DFT results

Within r2SCAN, CaAu2Ga2 in P4/nmm is found to have a resistivity times mean free path along worst axis of 41.8 ×10⁻¹⁶ Ω m².
Within r2SCAN, AuPd2Te3 in P-3m1 is found to have a resistivity times mean free path along worst axis of 37.5 ×10⁻¹⁶ Ω m².
Within r2SCAN+rVV10, Bi4TiHf3 in Pmmn is found to have a resistivity times mean free path along worst axis of 30.0 ×10⁻¹⁶ Ω m².
AuAg7Pd4 in P-1 was studied in r2SCAN, where its resistivity times mean free path along worst axis equals 14.9 ×10⁻¹⁶ Ω m².
Within r2SCAN, AlGa2PtCa in Imm2 is found to have a resistivity times mean free path along worst axis of 13.4 ×10⁻¹⁶ Ω m².
Within r2SCAN, Pt2HfSi in Cmcm is found to have a resistivity times mean free path along worst axis of 34.8 ×10⁻¹⁶ Ω m².
AgSr2Si in P21/m was studied in r2SCAN, where its resistivity times mean free path along worst axis equals 62.6 ×10⁻¹⁶ Ω m².
Within r2SCAN, ZnPtRhZr in I-4m2 is found to have a resistivity times mean free path along worst axis of 44.9 ×10⁻¹⁶ Ω m².